{"compound": "InGaZnO4 quenched into the amorphous state at 270 K ps⁻¹", "system": "O atom (bonded to 1 In, 1 Ga and 1 Zn at 1.80 to 2.07 Å), defect-free, quenched sample 7", "method": "HSE06 on r2SCAN geometries", "remark": "such values missed their lab check; a learned potential made the glass", "electric quadrupole coupling constant C_Q of the O-17 nucleus [MHz]": 5.15}